Simulation summary

Within CCSD(T)//ωB97X-D3(BJ), the gas-phase dissociative electron attachment e⁻ + Sn(vinyl) → Sn⁻ + C2H3 (remark: not checked against measurements) is found to have a thermochemical reaction threshold ΔE(0 K) of 1.39 eV.
Within r2SCAN ΔSCF on r2SCAN+rVV10 geometries, a surface Ru atom (bonded to H and 9 Ru, and to Al of the adsorbate; 1.2 Å below the adsorbate-free surface's top heavy atom) beside intact adsorbed AlHMe2 on Ru(0001), with a quarter layer of O in hcp hollows (2×2) (coverage 0.99 per nm²) (remark: its lab check passed, but had no case like this; partly dissociated, with a bond stretched by over 18%; at best metastable, as a reacted form is lower) is found to have an EB(Ru 3d5/2) (EF = 0, calibrated to one experimental line) of 279.66 eV, a Ru 3d5/2 BE shift from the substrate signal of -0.34 eV, a Ru 3d5/2 core-level shift excluding final-state screening, relative to the same line of the substrate of -0.39 eV and a final-state (screening) contribution to the Ru 3d5/2 binding energy shift from the substrate line of 0.05 eV.
Within rev-vdW-DF2, gaseous Ga2(C7H17N2O)2(Me)4 (C7H17N2O has SMILES CN(C)CC([O-])CN(C)C) (from the crystal with space group P-1, 1 formula unit per primitive cell, hypothetical packing copied from the In analogue, an ordered model of a disordered crystal) is found to have a total dipole moment μ_tot of 0.53 D, an average gallium–oxygen bond length of 2.020 Å and an average gallium–carbon bond length of 1.973 Å.
Within ωB97M-V//ωB97X-D3(BJ), the reactant-side complex (gas-phase oxidative addition, RhCl(CO)2 + CH3CH2I → Rh(C2H5)ClI(CO)2) (S = 0) (remark: not checked against measurements) is found to have an enthalpy relative to the separated reactants at 298 K of -102.3 kJ/mol.
Within HSE06 ΔSCF on r2SCAN+rVV10 geometries, a surface O atom (bonded to H and Si, and to Al of the adsorbate; 0.1 Å above the adsorbate-free surface's top heavy atom) beside intact adsorbed Al(NMe2)3 on (101) surface of α-cristobalite SiO2 with a single-silanol density of 4.9 nm⁻² (adsorbate coverage of 0.61 per nm²) (remark: its lab check passed, but had no case like this; at best metastable, as a reacted form is lower) is found to have an O 1s binding energy (referenced to the vacuum level of the adsorbate-free surface, calibrated to one measured line) of 539.97 eV and an O 1s BE shift from the substrate signal of 2.02 eV.
A Zn atom (bonded to 4 O; 3.82 Å from the defect) at an O vacancy holding one H (charge +1; as H on metal; the missing O was bonded to 1 In and 3 Zn; nearest metals Zn at 1.8 Å, In at 2.1 Å, Zn at 2.3 Å, Zn at 2.5 Å and Zn at 3.6 Å) in amorphous InGaZnO_x (In/Ga/Zn molar ratio 1/1/2) was studied in HSE06 on r2SCAN geometries (remark: such values missed their lab check; a learned potential made the glass), where its electric quadrupole interaction constant C_Q(⁶⁷Zn) equals 26.3 MHz.
Within r2SCAN with HSE06 band edges, C in an interstitial position in AlAs (remark: a lower state may be missing) is found to have a no-phonon line energy for electron trapping by the defect in charge state +1 of 1.50 eV, a Franck-Condon shift dFC for capture of an electron by a center of charge +1 of 0.25 eV, an average phonon energy ⟨ħω⟩ for electron trapping at a defect of charge +1 of 55 meV, a classical energy barrier to non-radiative electron capture by the defect in charge state +1 of 1.58 eV and a PL band width W(300 K) for electron capture by the +1 state of 0.31 eV.
The band of the Si-H stretch of SiH bonded to three Si (4 modes per cell) at the reacting site after the step Si-H* + MoCl5 → Si-MoCl4* + HCl on 2×1-reconstructed (100) face of silicon with one hydrogen atom chemisorbed on every dimer atom (cell area 1.2 nm²) was studied in r2SCAN+rVV10 (remark: the product may have lower forms), where its ω_harm (lowest mode of the band) equals 2178 cm-1 and its max. harmonic freq. in the band equals 2183 cm-1.
Within r2SCAN+rVV10, the band of the C-H stretch of CH3 bonded to N (mixed with the antisymmetric C-H stretch of CH3 bonded to N; the 2nd highest in wavenumber of 3 such; one mode per cell) at the reacting site after the step N-H* + Hf(NMe2)4 → N-Hf(NMe2)3* + HNMe2 on NH2/H-terminated AlN(10-10) (one NH2 on each surface Al, one H on each surface N) (cell area 0.9 nm²) (remark: not checked against measurements; noisy force constants; the product may have lower forms) is found to have an IR intensity per cell with the field normal to the surface of 76 km/mol.
Within B2GP-PLYP-D3(BJ)//ωB97X-D3(BJ), the gas-phase DEA channel GeH2(AsH3) + e⁻ → GeH2⁻ + AsH3 (remark: not checked against measurements) is found to have a thermochemical reaction threshold ΔE(0 K) of -0.29 eV.
an isolated neutral Te–Au atom pair (lowest state found, classical two-body scattering using the repulsive portion of V(R), COM collision energy) was studied in scalar-relativistic Hartree-Fock (remark: not checked against measurements), where its momentum transfer cross-section σmt at a collision energy of 100 eV equals 5.85 Å², its momentum transfer cross-section σmt at a collision energy of 300 eV equals 3.90 Å², its momentum transfer cross-section σmt at a collision energy of 1000 eV equals 2.26 Å² and its momentum transfer cross-section σmt at a collision energy of 3000 eV equals 1.27 Å².
A surface Ru atom (bonded to 6 Al and 4 Ru, and to Sn of the adsorbate; level with the adsorbate-free surface's top heavy atom) beside reacted SnCl4 (split into Cl2Sn (on Ru) and 2 × Cl (on Al and Ru)) on pristine RuAl(110) (adsorbate coverage of 1.00 per nm²) was studied in RPBE ΔSCF on r2SCAN+rVV10 geometries (remark: its lab check passed, but had no case like this; its calibration, in a metal, may not carry over; other products may be lower), where its EB(Ru 3d5/2) (EF = 0, calibrated to one experimental line) equals 278.84 eV.
the gas-phase dissociative electron attachment e⁻ + CH3CHFCH3 → CH3CHF + CH3⁻ (parent molecule: 2-fluoropropane) was studied in r2SCAN-D4//ωB97X-D3(BJ) (remark: not checked against measurements), where its thermochemical reaction threshold ΔE(0 K) equals 3.63 eV.
Within PBEsol on rescaled r2SCAN geometries, Au (Fm-3m) (remark: not checked against measurements) is found to have a ballistic conductance per cross-sectional area of the bulk crystal for [111] transport at 300 K of 0.856 ×10¹⁵ S/m².
Within LAK + Boltzmann transport with a constant mean free path, monoclinic WAl4 (Cm) (r²SCAN geometry, c < a < b setting) (remark: the same calculation in r2SCAN missed its lab check; the mean Hall coefficient's sign depends on the scattering that is assumed; so anisotropic that a polycrystal's value can lie far from the mean) is found to have an ordinary Hall effect (OHE) coefficient averaged over orientations at 295 K (weak field, negative for electrons) of 3.98 ×10⁻¹⁰ m³/C.
Within ωB97M-V//ωB97X-D3(BJ), the gas-phase abstraction Al(CH3)2Cl + H → Al(CH3)2 + HCl (remark: this method missed its lab check on activation energies; the saddle lies below the separated products) is found to have a H(TS) − H(separated reactants) at 298 K on the doublet (S = 1/2) surface of 81.2 kJ/mol.